LaCoGe2 (Cmcm, orthorhombic), (131) surface plane by r2SCAN → adsorption energy of whole NH3 in r2SCAN -0.84 eV